| compound | symmetry | method | rms displacement along one axis at 298 K (Nd) [Å] | rms displacement along one axis at 298 K (Fe) [Å] | rms displacement along one axis at 298 K (O) [Å] |
|---|---|---|---|---|---|
| neodymium iron oxide (Nd₃FeO₆) | Cmc2₁ | r2SCAN+U | 0.068 | 0.071 | 0.082 |